DFT results

Crystal, Symmetry, Case, Method, Remark, Result
zincblende GeSi, -, substitutional Fe impurity at the Ge site, r2SCAN with HSE06 band edges, a further charge may be stable; this method missed its lab check, max. stable charge state q 0.00 e
baddeleyite (zirconium oxide), -, "substitutional Cl impurity at the O site, on the 4e site with 3 Zr + 1 O neighbours at a mean 2.21 Å", r2SCAN with HSE06 band edges, a further charge may be stable; this method missed its lab check, max. stable charge state q 1 e; lowest value of q among the stable charge states 0.00 e
rutile titania, P4₂/mnm, substitutional vanadium impurity at the Ti site, HSE06, a charge may not be stable; this method missed its lab check, max. stable charge state q 1 e; lowest value of q among the stable charge states -3 e
2H-tungsten(IV) selenide, -, substitutional Sn impurity at the W site, r2SCAN+rVV10 with HSE06 band edges, -, max. stable charge state q 1 e; lowest value of q among the stable charge states -2 e